Calculated properties

CsAc(SO4)2 (P2_1/m) / r2SCAN / EFG tensor eigenvalue V_zz for Cs -4.18 ×10²¹ V/m² / asymmetry parameter of the electric field gradient at Cs 0.13 / modulus of the cesium nuclear quadrupole coupling e²Qq/h 0.347 MHz / highest zero-field quadrupole resonance frequency of the Cs nuclei 0.074 MHz / EFG tensor eigenvalue V_zz for Ac -22.8 ×10²¹ V/m² / asymmetry parameter of the electric field gradient at Ac 0.75
ScPd6Ge (Amm2) / r2SCAN / n(Ge 4p) per atom summed over filled states 2.7 / occupied Ge 4p band center relative to the Fermi level -4.27 eV
Ta8Nb2Au (C2/m) / r2SCAN / bare conduction-electron plasma energy E_p 4.64 eV / minimum unscreened ħω_p over polarizations 3.72 eV / energy of the lowest plasmon mode 20.99 eV / plasmonic figure of merit −ε′/ε″ at 633 nm 0.42 / total solar absorptance of an opaque surface 34 % / visible transmittance T_vis at a film thickness of 10 nm 24 %
Ba2Au3Al5 (Ibam) / r2SCAN / absorption cross section per unit volume of a small sphere in water from 400 to 700 nm 23 μm²/μm³ / absorption cross section per unit volume of a small sphere in water from 700 to 1350 nm 5.3 μm²/μm³
MnTiS3 (R-3) / r2SCAN / speed of the fastest magnons 8.9 km/s
ScCo4B4 (P4_2/nmc) / r2SCAN / modulus of the cobalt nuclear quadrupole coupling e²Qq/h 16.2 MHz / highest zero-field quadrupole resonance frequency of the Co nuclei 3.42 MHz / EFG tensor eigenvalue V_zz for B -0.62 ×10²¹ V/m² / asymmetry parameter of the electric field gradient at B 0.55 / modulus of the boron nuclear quadrupole coupling e²Qq/h 0.607 MHz / highest zero-field quadrupole resonance frequency of the B nuclei 0.318 MHz
Ti2W (I4/mmm) / r2SCAN / Ti-3d N(E_F) per eV per Ti atom 1.00 / W-5d N(E_F) per eV per W atom 0.83
La6Mg23Si (Fm-3m) / r2SCAN (remark: metallic, and in good metals electrons carry most of the heat) / B/G ratio 1.87 / longitudinal speed of sound 4.76 km/s / sound velocity v_T (shear mode) 2.66 km/s / average elastic wave velocity v_m 2.96 km/s / Debye temperature θ_D 297 K / minimum lattice contribution to the thermal conductivity 0.63 W/(m·K)
La3Co4Sn4 (I-43m) / r2SCAN / magnitude of the Co spin magnetic moment with spin-orbit coupling 1.46 μB
C17H15NO4 (P1) / r2SCAN+rVV10 / B/G ratio 2.96 / longitudinal speed of sound 3.64 km/s / sound velocity v_T (shear mode) 1.76 km/s / average elastic wave velocity v_m 1.97 km/s / Debye temperature θ_D 281 K / minimum lattice contribution to the thermal conductivity 0.91 W/(m·K)
Sc8RuAg2 (C2/m) / r2SCAN / C11 122 GPa / C12 50.5 GPa / C13 59.7 GPa / C22 130 GPa / C23 52.7 GPa / C33 126 GPa
Ce2PH4 (R-3m) / r2SCAN / nearest-neighbour Ce–H distance 2.27 Å / first-neighbor distance r(H–H) 2.38 Å / nearest-neighbour P–H distance 2.87 Å
PdPt4Se8 (R-3m) / r2SCAN / reflectivity at 450 nm 48 % / reflectivity at 550 nm 46 % / reflectivity at 633 nm 46 % / reflectivity at 650 nm 45 %
YAgGa (P-6m2) / r2SCAN / spectral width of the hyperbolic regime 0.00 eV / interband ε_2 averaged over 800–2500 nm 33
Sr2LaGa4 (Immm) / r2SCAN / interband ε_2 at 3 eV 9.5 / interband ε_2 at 5 eV 7.0
Sc4MgO (C2/c) / r2SCAN / C11 112 GPa / C12 39.7 GPa / C13 41.2 GPa / C22 113 GPa / C23 55.3 GPa / C33 105 GPa